Calculated properties

[r2SCAN] RbSr2BiO5 [Immm, No. 71]: incompressibility = 87 GPa
[strained cells' stresses (r2SCAN)] KInSb4 [Pnma], temperature: 600, bands: hse06, carriers: electrons, doping: 19: longitudinal elastic constant supplied to AMSET = 40 GPa
[r2SCAN+U] UWO6 [R-3, No. 148]: static ε_r = 154.2
[r2SCAN+U] VSbO3 [Pnma]: incompressibility = 156 GPa
[r2SCAN] HgZnSe2 [Pna21], (210) surface: ionization energy = 5.78 eV
[r2SCAN] MgGa2N2 [R-3m, No. 166]: incompressibility = 150 GPa
[AMSET without the carriers' screening of phonons (r2SCAN's bands fitted to HSE06's, with spin-orbit coupling)] CaPb4Te5 [I4/m, No. 87], temperature: 600, bands: hse06, carriers: holes, doping: 19: hole mobility at 600 K (AMSET) = 42 cm²/Vs, hole drift mobility along the second-best axis at T = 600 K from AMSET = 42 cm²/Vs, fraction of hole scattering due to polar phonons in the pure crystal at 600 K = 97 %, polar optical phonon scattering rate of holes in the pure crystal at 600 K = 146.9 per ps, μ_h (p = 10¹⁹ cm⁻³, 600 K, AMSET) = 41 cm²/Vs, p-type conductivity at p = 10¹⁹ cm⁻³ and 600 K (AMSET) = 66 S/cm
[r2SCAN] (100)-oriented HfSnO4 surface [Cmmm, No. 65]: γ_surf = 1.22 J/m2
[r2SCAN] ScNiAs [F-43m], (110) surface, no spin: γ_surf = 1.69 J/m2
[r2SCAN+rVV10] Rb2As3 [Fmmm]: net magnetic moment μ = 0.00 μB per atom
[r2SCAN] PrCuIn [P-62m]: incompressibility = 73 GPa
[r2SCAN] Sc5GeSe5 [C2/m], (010) surface: workfunction = 3.82 eV